Computed values

| crystal | symmetry | system | method | remark | result |
|---|---|---|---|---|---|
| 3R-silver gallium oxide | - | Se_Ag defect, substitution level 1/7 | TM | doubtful | net spin moment of the cell 0.259 μB; largest spin moment on one atom 0.059 μB |
| SnS2 | R-3m | Ir substituting for Sn (site 1 of 2), 1 in 12 | rVV10 | - | net spin moment of the cell 0.994 μB; largest spin moment on one atom 0.256 μB |
| β2-UNa₂F₆ | - | neutral V_Na defect, 27 atoms/cell | PBEsol+SOC | doubtful: the moment doesn't fit the electron count, so bands are partly filled on this k-mesh | net spin moment of the cell 3.847 μB; largest spin moment on one atom 1.270 μB; largest orbital moment on one atom, in size 2.173 μB |
| chalcopyrite CuBSe₂ | I4̄2d | Ge_Cu defect, substitution level 1/10 | DFT (PBEsol) | - | net spin moment of the cell 0.926 μB; largest spin moment on one atom 0.211 μB |
| Zn₂HgBeS₄ | R3m | Cu_Zn defect (site 2 of 2), substitution level 1/8 | HSE06 hybrid DFT | doubtful | net spin moment of the cell 0.000 μB; largest spin moment on one atom 0.000 μB |
| ilmenite-type nickel titanate | - | F_O defect, substitution level 1/24 | EV93 | not the ground state | net spin moment of the cell 15 μB; largest spin moment on one atom 1.543 μB |
| CaV2O6 | C2/m | Cd substituting for V, 1 in 6 | r2SCAN meta-GGA | - | net spin moment of the cell 3 μB; largest spin moment on one atom 1.069 μB |
| InGa6N7 | R3 | neutral N interstitial, 28-atom cell | mTASK | - | net spin moment of the cell 1 μB; largest spin moment on one atom 0.328 μB |
| SnPbLi₂S₂Se₂ | C2 | P_S defect, substitution level 1/8 | r2SCAN meta-GGA | - | net spin moment of the cell 1 μB; largest spin moment on one atom 0.424 μB |
| Zn₂MgS₃ | Pmn2₁ | Sb_S defect (next to 1 Mg and 3 Zn), substitution level 1/12 | vdW-DF-cx+U | doubtful | net spin moment of the cell 0.335 μB; largest spin moment on one atom 0.084 μB |
| Mg7NiO8 | P4/mmm | neutral Mg vacancy (site 1 of 4), 32-atom cell | PBEsol+SOC | doubtful | net spin moment of the cell 0.486 μB; largest spin moment on one atom 0.200 μB; largest orbital moment on one atom, in size 0.032 μB |
| Cu₂ZnSnS₄ (CZTS) | Pmn2₁ | Nb_Sn defect, substitution level 1/4 | r2SCAN+rVV10 | - | net spin moment of the cell 1 μB; largest spin moment on one atom 0.660 μB |
| kesterite-type CZTSe | - | W_Cu defect (site 1 of 2), substitution level 1/8 | HSE06 hybrid DFT | doubtful | net spin moment of the cell 0.251 μB; largest spin moment on one atom 0.013 μB |
| NbTaMgBa₃O₉ | P3m1 | neutral Nbᵢ defect, 30 atoms/cell | DFT-LDA | doubtful: the moment doesn't fit the electron count, so bands are partly filled on this k-mesh | net spin moment of the cell 2.368 μB; largest spin moment on one atom 1.464 μB |
| scheelite-type zirconium germanate | - | Re_Ge defect, substitution level 1/8 | WC | - | net spin moment of the cell 1 μB; largest spin moment on one atom 0.650 μB |
| Ga3AlN2P2 | Amm2 | Hg substituting for Al, 1 in 4 | r2SCAN meta-GGA | doubtful | net spin moment of the cell 0.189 μB; largest spin moment on one atom 0.024 μB |
| CuSiO₃ (copper metasilicate) | Pmma | Al_Si defect, Al doping level: 8.33% | r2SCAN+rVV10 | not the ground state | net spin moment of the cell 11 μB; largest spin moment on one atom 0.712 μB |
| Al₄InN₅ | Imm2 | neutral V_In defect, 50 atoms/cell | DFT (PBEsol) | - | net spin moment of the cell 3 μB; largest spin moment on one atom 0.513 μB |
| Al₄P₃As | P3m1 | Si_As defect, substitution level 1/4 | r2SCAN meta-GGA | doubtful: the moment doesn't fit the electron count, so bands are partly filled on this k-mesh | net spin moment of the cell 0.556 μB; largest spin moment on one atom 0.098 μB |
| Pb₂MgSSe₂ | P3m1 | neutral Pb_S defect, 24 atoms/cell | r2SCAN meta-GGA | doubtful: the moment doesn't fit the electron count, so bands are partly filled on this k-mesh | net spin moment of the cell 1.889 μB; largest spin moment on one atom 0.463 μB |
| ZnAl₂Se₄ (zinc aluminum selenide) | I4₁/amd | Ti_Al defect, substitution level 1/8 | r2SCAN+D3(BJ) | - | net spin moment of the cell 1 μB; largest spin moment on one atom 0.851 μB |
| LaOH | F4̄3m | P_O defect, substitution level 1/8 | mBJ | - | net spin moment of the cell 1 μB; largest spin moment on one atom 0.396 μB |
| GaS (gallium(II) sulfide) | R3̄m | Ni_Ga defect, substitution level 1/14 | TM | - | net spin moment of the cell 1 μB; largest spin moment on one atom 0.712 μB |
| MnTiO₄ | Cccm | neutral Ti_Mn defect, 36 atoms/cell | DFT (PBEsol) | - | net spin moment of the cell 15 μB; largest spin moment on one atom 2.470 μB |
| FeLa₂LiO₆ | R3̄ | S_O defect, substitution level 1/24 | r2SCAN meta-GGA | not the ground state | net spin moment of the cell 12 μB; largest spin moment on one atom 2.473 μB |
| GaInSSe | - | Si_Ga defect in a sheet, substitution level 1/9 | SOGGA | doubtful | net spin moment of the cell 0.500 μB; largest spin moment on one atom 0.025 μB |
| orthorhombic copper zinc silicon sulfide | - | Fe_Cu defect, substitution level 1/8 | r2SCAN meta-GGA | - | net spin moment of the cell 3 μB; largest spin moment on one atom 2.644 μB |
| Cs3MnI5 | I4/mcm | neutral I interstitial, 36-atom cell | r2SCAN meta-GGA | - | net spin moment of the cell 19 μB; largest spin moment on one atom 4.513 μB |
| Ba₃NaSbO₆ | R3̄c | neutral V_Ba defect, 44 atoms/cell | r2SCAN meta-GGA | - | net spin moment of the cell 2 μB; largest spin moment on one atom 0.165 μB |
| BaZrO3 | Imma | Bi substituting for Zr, 1 in 8 | BLYP | doubtful | net spin moment of the cell 0.111 μB; largest spin moment on one atom 0.015 μB |
| PtN₂ (platinum pernitride) | Pa3̄ | F_N defect, substitution level 1/16 | r2SCAN+D3(BJ)-ATM | doubtful: the moment doesn't fit the electron count, so bands are partly filled on this k-mesh | net spin moment of the cell 1.125 μB; largest spin moment on one atom 0.718 μB |
| Ta2O5 | Cmmm | Mo substituting for Ta, 12.5% Mo | optB88-vdW | - | net spin moment of the cell 1 μB; largest spin moment on one atom 0.725 μB |